Simulation summary

monoclinic ordered Cs0.5Rb0.5BiS2(1 0 0) surface (space group C2) (15.7 Å film) was studied in PBEsol, where its valence band maximum below the vacuum level equals 4.5 eV.
A 2D sheet of monoclinic At2Br (space group C2) (3 layers) was studied in rev-vdW-DF2, where its valence band maximum below the vacuum level equals 6.0 eV.
Within r2SCAN, the (0 0 1) surface of cubic lithium oxide (LiO2) (space group Pa-3) (9.6 Å film) is found to have a valence band maximum below the vacuum level of 5.1 eV.
orthorhombic CoGeTe(0 0 1) surface (space group Pbca) (5.5 Å film) was studied in r2SCAN, where its valence band maximum below the vacuum level equals 5.1 eV.
Within LDA, a 2D sheet of triclinic SbBO3 (space group P-1) (4 layers) is found to have a valence band maximum below the vacuum level of 6.0 eV.
wurtzite-derived Mg2SbN3(1 0 0) surface (15.4 Å film) was studied in HSE12, where its valence band maximum below the vacuum level equals 5.8 eV.
A 2D sheet of triclinic NbS2F2 (space group P-1) (2 layers) was studied in rVV10, where its valence band maximum below the vacuum level equals 5.6 eV.
Within LAK, the (101) surface of Rb2PdI6 (space group I4/m) (6.3 Å film) is found to have a valence band maximum below the vacuum level of 5.8 eV.
Within r2SCAN, the (1 1 0) surface of monoclinic calcium gallium iodide (CaGaI3) (space group C2/m) (6.5 Å film) is found to have a valence band maximum below the vacuum level of 6.2 eV.
Within HSE06, trigonal BaZnOS(11-20) surface (space group P3m1) (4.0 Å film) is found to have a valence band maximum below the vacuum level of 5.0 eV.
Within SG4, the (11-20) surface of InAl4N2P3 (space group R3m) (7.3 Å film) is found to have a valence band maximum below the vacuum level of 5.2 eV.
monoclinic In2Ga3N3As2(0 1 0) surface (space group Cm) (7.2 Å film) was studied in HISS, where its valence band maximum below the vacuum level equals 5.8 eV.
Within PBEsol, a 2D sheet of GaBNP is found to have a valence band maximum below the vacuum level of 5.4 eV.
A (11-20) slab of scandium copper oxide (ScCuO2) (about 10 Å thick, with In for the outermost Sc) was studied in LDA, where its valence band maximum below the vacuum level equals 4.9 eV.
Within HSE06, the (110) surface of Ca2Ti2SnO8 (space group C2/m) (10.5 Å film) is found to have a valence band maximum below the vacuum level of 7.2 eV.
Within r2SCAN, rhombohedral CsRbHCl(11-20) surface (space group R3m) (6.8 Å film) is found to have a valence band maximum below the vacuum level of 3.7 eV.
The (11-20) surface of rhombohedral strontium platinum oxide (SrPtO3) (space group R-3) (11.1 Å film) was studied in HSEsol+SOC, where its valence band maximum below the vacuum level equals 5.5 eV.
The (10-10) surface of trigonal calcium zinc oxide (CaZnO2) (space group P3_121) (15.7 Å film) was studied in HISS, where its valence band maximum below the vacuum level equals 6.1 eV.
Within PBEsol, the (11-20) surface of trigonal scandium copper selenide (ScCuSe2) (space group P3m1) (15.5 Å film) is found to have a valence band maximum below the vacuum level of 4.8 eV.
A sheet of Hf2Pt2S3Se5 was studied in LDA (remark: doubtful), where its valence band maximum below the vacuum level equals 5.7 eV.
Within HSE06, rhombohedral LaTlSSe(11-20) surface (space group R3m) (10.7 Å film) is found to have a valence band maximum below the vacuum level of 4.6 eV.
Within r2SCAN+D3(BJ), a sheet of SnPt3S4Se4 (space group Cm) (1 layer) (remark: doubtful) is found to have a valence band maximum below the vacuum level of 6.0 eV.
Within HSE06, rhombohedral ordered In0.6Ga0.4P0.8Sb0.2(11-20) surface (space group R3m) (8.2 Å film) is found to have a valence band maximum below the vacuum level of 5.4 eV.
Within PBEsol, rhombohedral ordered In0.75Ga0.25P0.25Sb0.75(11-20) surface (space group R3m) (6.6 Å film) is found to have a valence band maximum below the vacuum level of 4.8 eV.